First-principles data

PtZr2GeSi (space group C2/m) by LDA -> density of electronic states g(E) within roughly 0.4 eV on either side of the Fermi level 0.482 states/eV per atom